Simulation summary

## gas-phase ion-pair formation e⁻ + Nb(OEt)4 → Nb(OEt)3⁺ + OEt⁻ + e⁻
PBE0-D3(BJ)//ωB97X-D3(BJ) results
remark: not checked against measurements
thermochemical threshold energy at 0 K: 7.76 eV

## gas-phase ion-pair formation e⁻ + CuF(vtms) → Cu(vtms)⁺ (rearranged) + F⁻ + e⁻, vtms: vinyltrimethylsilane
B2GP-PLYP-D3(BJ)//ωB97X-D3(BJ) results
remark: not checked against measurements
thermochemical threshold energy at 0 K: 7.90 eV

## gas-phase dissociative ionization e⁻ + ZrCpH2 → ZrH2 + Cp⁺ + 2 e⁻
r²SCAN-D4//ωB97X-D3(BJ) results
remark: not checked against measurements
thermochemical threshold energy at 0 K: 12.65 eV

## the gas-phase dissociative ionization e⁻ + TaO(OH) → TaO + OH⁺ + 2 e⁻
ωB97M-V//ωB97X-D3(BJ) results
remark: not checked against measurements; spin-contaminated
thermochemical threshold energy at 0 K: 17.97 eV

## the gas-phase dissociative ionization e⁻ + YCl3(OH2) → YCl2(OH2)⁺ + Cl + 2 e⁻
CCSD(T)//ωB97X-D3(BJ) results
remark: not checked against measurements
thermochemical threshold energy at 0 K: 11.30 eV

## gas-phase dissociative ionization e⁻ + AlMe2(tBu) → AlMe(tBu)⁺ + CH3 + 2 e⁻
PBE0-D3(BJ)//ωB97X-D3(BJ) results
remark: not checked against measurements
thermochemical threshold energy at 0 K: 9.39 eV

## Ir(NH2)⁻ formation by electron attachment to gas-phase IrF(NH2) with loss of a neutral fluorine atom
ωB97M-V//ωB97X-D3(BJ) results
remark: not checked against measurements; a ground state's spin is unsure
thermochemical threshold energy at 0 K: 3.80 eV

## the gas-phase dissociative electron attachment e⁻ + AlMe(OH) → AlMe + OH⁻
B2GP-PLYP-D3(BJ)//ωB97X-D3(BJ) results
remark: not checked against measurements
thermochemical threshold energy at 0 K: 2.26 eV

## gas-phase dissociative electron attachment e⁻ + WCp(CO)2(NO) → WCp(CO)(NO)⁻ + CO
ωB97M-V//ωB97X-D3(BJ) results
remark: not checked against measurements; far from the other functionals
thermochemical threshold energy at 0 K: 0.88 eV

## gas-phase dissociative ionization e⁻ + AlCl(NMe2) → Al(NMe2) + Cl⁺ + 2 e⁻
r²SCAN-D4//ωB97X-D3(BJ) results
remark: not checked against measurements
thermochemical threshold energy at 0 K: 16.66 eV

## the gas-phase dissociative ionization e⁻ + LaCl2(OiPr) → LaCl2 + OiPr⁺ (rearranged) + 2 e⁻
r²SCAN-D4//ωB97X-D3(BJ) results
remark: not checked against measurements
thermochemical threshold energy at 0 K: 10.50 eV

## gas-phase ion-pair formation e⁻ + MeNHNH2 → NH2NHCH2⁺ + H⁻ + e⁻, parent molecule: methylhydrazine
B2GP-PLYP-D3(BJ)//ωB97X-D3(BJ) results
remark: not checked against measurements
thermochemical threshold energy at 0 K: 9.25 eV

## electron-impact dissociative attachment of TeI3 gas forming TeI2 and I⁻
PBE0-D3(BJ)//ωB97X-D3(BJ) results
remark: not checked against measurements
thermochemical threshold energy at 0 K: -2.15 eV

## gas-phase dissociative ionization e⁻ + TiCl(OEt) → TiCl⁺ + OEt + 2 e⁻
PBE0-D3(BJ)//ωB97X-D3(BJ) results
remark: not checked against measurements; a structure keeps a stray imaginary mode
thermochemical threshold energy at 0 K: 11.67 eV

## gas-phase ion-pair dissociation e⁻ + SiF2Cl → SiF2⁺ + Cl⁻ + e⁻
r²SCAN-D4//ωB97X-D3(BJ) results
remark: not checked against measurements
thermochemical threshold energy at 0 K: 9.86 eV

## gas-phase dissociative electron attachment e⁻ + AsH2(OtBu) → AsH2⁻ + OtBu
B2GP-PLYP-D3(BJ)//ωB97X-D3(BJ) results
remark: not checked against measurements
thermochemical threshold energy at 0 K: 1.72 eV

## gas-phase dissociative ionization e⁻ + TiCl3(NHtBu) → TiCl2(NHtBu)⁺ (rearranged) + Cl + 2 e⁻
PBE0-D3(BJ)//ωB97X-D3(BJ) results
remark: not checked against measurements
thermochemical threshold energy at 0 K: 11.41 eV

## gas-phase dissociative electron attachment e⁻ + NHiPr → MeCH=NH + CH3⁻, parent molecule: isopropylaminyl radical
CCSD(T)//ωB97X-D3(BJ) results
remark: not checked against measurements
thermochemical threshold energy at 0 K: 0.61 eV

## electron-impact dissociative attachment of CS2 gas forming CS and S⁻
PBE0-D3(BJ)//ωB97X-D3(BJ) results
remark: not checked against measurements
thermochemical threshold energy at 0 K: 2.86 eV

## Al⁻ + NH2 channel in DEA to Al(NH2) in the gas phase
B2GP-PLYP-D3(BJ)//ωB97X-D3(BJ) results
remark: not checked against measurements
thermochemical threshold energy at 0 K: 4.02 eV

## gas-phase ion-pair production with cation rearrangement (e⁻ + ZnCl(O2CH) → ZnCl⁻ + O2CH⁺ + e⁻)
r²SCAN-D4//ωB97X-D3(BJ) results
remark: not checked against measurements
thermochemical threshold energy at 0 K: 9.86 eV

## gas-phase electron-impact dissociative ionization RhCl3 + e⁻ → Cl⁺ + RhCl2 + 2e⁻
CCSD(T)//ωB97X-D3(BJ) results
remark: not checked against measurements; a ground state's spin is unsure
thermochemical threshold energy at 0 K: 14.97 eV

## gas-phase dissociative electron attachment e⁻ + GeMe2I → GeMeI + CH3⁻
CCSD(T)//ωB97X-D3(BJ) results
remark: not checked against measurements
thermochemical threshold energy at 0 K: 1.69 eV

## gas-phase dissociative electron attachment e⁻ + FeCpH(CO)2 → FeCp(CO)2⁻ + H
ωB97M-V//ωB97X-D3(BJ) results
remark: not checked against measurements; the double hybrid and the other functionals disagree
thermochemical threshold energy at 0 K: 1.58 eV

## gas-phase ion-pair formation e⁻ + Zn(OSiMe3) → Zn⁺ + OSiMe3⁻ + e⁻
ωB97M-V//ωB97X-D3(BJ) results
remark: not checked against measurements
thermochemical threshold energy at 0 K: 8.48 eV

## the gas-phase dissociative ionization e⁻ + Hf(OMe)3(SMe) → Hf(OMe)3 + SMe⁺ + 2 e⁻
ωB97M-V//ωB97X-D3(BJ) results
remark: not checked against measurements
thermochemical threshold energy at 0 K: 13.09 eV

## the gas-phase dissociative ionization e⁻ + GeF(OH) → Ge(OH)⁺ + F + 2 e⁻
B2GP-PLYP-D3(BJ)//ωB97X-D3(BJ) results
remark: not checked against measurements
thermochemical threshold energy at 0 K: 12.47 eV

## gas-phase electron-impact dissociative ionization CClBr3 + e⁻ → Cl⁺ + CBr3 + 2e⁻
CCSD(T)//ωB97X-D3(BJ) results
thermochemical threshold energy at 0 K: 15.79 eV

## gas-phase ion-pair dissociation e⁻ + TaF4(NCO) → TaF3(NCO)⁺ + F⁻ + e⁻
B2GP-PLYP-D3(BJ)//ωB97X-D3(BJ) results
remark: not checked against measurements
thermochemical threshold energy at 0 K: 9.71 eV

## gas-phase electron-impact dissociative ionization ZnClI + e⁻ → Cl⁺ + ZnI + 2e⁻
CCSD(T)//ωB97X-D3(BJ) results
remark: not checked against measurements
thermochemical threshold energy at 0 K: 17.29 eV

## Ru(CO)(N2)⁺ + CO + 2e⁻ channel in electron ionization of gas-phase Ru(CO)2(N2)
ωB97M-V//ωB97X-D3(BJ) results
remark: not checked against measurements; unsure, as CCSD(T) disagrees
thermochemical threshold energy at 0 K: 8.79 eV

## SbBr2⁻ formation by electron attachment to gas-phase SbHBr2 with loss of a neutral hydrogen atom
CCSD(T)//ωB97X-D3(BJ) results
remark: not checked against measurements; a ground state's spin is unsure
thermochemical threshold energy at 0 K: 0.58 eV